Simulation summary

AgCo2Zr2 (space group Immm) was studied in PBEsol, where its net magnetic moment equals 0.04 μB/atom.

Within BLYP, Ag4PdRh (space group Pmmm) is found to have a net magnetic moment of 0.09 μB/atom.

Within r2SCAN+rVV10, AuNi (space group P4/nmm) (at 2 GPa) is found to have a net magnetic moment of 0.33 μB/atom.

Ni8PtPd (space group P4/m) was studied in LDA, where its net magnetic moment equals 0.57 μB/atom.

Within LDA, RhPt3 (space group P-6m2) (on the lattice of Pt3Au) is found to have a net magnetic moment of 0.00 μB/atom.

Within r2SCAN+rVV10, MnPt8 (space group I4/mmm) is found to have a net magnetic moment of 0.59 μB/atom.

Within LDA, Cu4FeS4 (space group I-42m) (+2% uniaxial strain along [001]) is found to have a net magnetic moment of 0.44 μB/atom.

Within HSE06, FeCu2Cl4 (space group I-42m) is found to have a net magnetic moment of 0.00 μB/atom.

Within HSE06, η-Mn3N2 (+1.5% biaxial strain in the (001) plane) is found to have a net magnetic moment of 0.00 μB/atom.

Within LDA, alpha-VSr2O4 (+2% biaxial strain in the (001) plane) is found to have a net magnetic moment of 0.10 μB/atom.

NiCoLaAs2 (space group I-4m2) (-3% uniaxial strain along [001]) was studied in LDA, where its net magnetic moment equals 0.05 μB/atom.

B2 AlFe was studied in PBEsol, where its net magnetic moment equals 0.35 μB/atom.

Al4GdY (space group F-43m) was studied in r2SCAN, where its net magnetic moment equals 1.31 μB/atom.

Within PBEsol+SOC, Ni7Ge (space group Fm-3m) is found to have a net magnetic moment of 0.31 μB/atom.

Within PBEsol, VRuHfN3 (space group Imm2) (on the lattice of HfTiVN3) is found to have a net magnetic moment of 0.17 μB/atom.

Within PBEsol, MnZn2CoSe4 (space group P-42m) (+1.5% uniaxial strain along [001], other dimensions held) (remark: doubtful: a reported test of magnetic order or of stability may not show what is said of it) is found to have a net magnetic moment of 0.25 μB/atom.

Within rVV10, NiCoF2Br2 (space group Pm) is found to have a net magnetic moment of 0.83 μB/atom.

Ni5Ag (space group Cmmm) was studied in r2SCAN-L, where its net magnetic moment equals 0.49 μB/atom.

Within HSE06, VWNbO9 (space group P3m1) is found to have a net magnetic moment of 0.17 μB/atom.

Co5V (space group Cmmm) was studied in PBEsol (remark: doubtful), where its net magnetic moment equals 0.73 μB/atom.

Sr2Cr3As2O2 (space group I-4m2) (-3% biaxial strain in the (001) plane) was studied in HSE06, where its net magnetic moment equals 0.40 μB/atom.

Fe4ZrMg (space group F-43m) was studied in SCAN, where its net magnetic moment equals 1.35 μB/atom.

Within TASK, Mn2GeS4 (space group I-42m) (on the lattice of Mn2GeSe4) is found to have a net magnetic moment of 0.00 μB/atom.

Within GAM, SmOBr (space group P4/nmm) is found to have a net magnetic moment of 1.67 μB/atom.

paramontroseite VO2 (space group Pnma) (+1.2% biaxial strain in the (010) plane) was studied in optB86b-vdW+SOC, where its net magnetic moment equals 0.33 μB/atom.

VSnS2Se2 (space group P-3m1) (+2% biaxial strain in the (0001) plane, other dimensions held) was studied in LDA, where its net magnetic moment equals 0.17 μB/atom.

Within r2SCAN, FeN2 (space group Pnnm) (remark: doubtful: it relaxed to a cell whose proportions differ from the given one's by over 8%) is found to have a net magnetic moment of 0.59 μB/atom.

Ni2RhSc (space group P4/mmm) (on the lattice of ScRhPt2) was studied in r2SCAN, where its net magnetic moment equals 0.31 μB/atom.

BiPdDy (space group F-43m) was studied in optB86b-vdW+U (remark: not the ground state), where its net magnetic moment equals 1.63 μB/atom.

Within HSE06, Pt4VMnTa2 (space group Cmmm) is found to have a net magnetic moment of 0.53 μB/atom.

Within HSEsol, antiperovskite Co4N (remark: doubtful: the cells may be in different spin or electronic states, so their differences needn't come from the stated change) is found to have a net magnetic moment of 1.42 μB/atom.

AlCoFeV (space group F-43m) was studied in optB88-vdW+SOC, where its net magnetic moment equals 0.24 μB/atom.